1. Ti₅O₂ (001) surface [C2/c, no. 15], 8.0 Å film: r²SCAN+rVV10 DOS within ~0.2 eV of EF 0.810 states/eV per atom
2. Co₂Sb₃ [R3̄c, no. 167]: DFT-r2SCAN DOS within ~0.2 eV of EF 0.786 states/eV per atom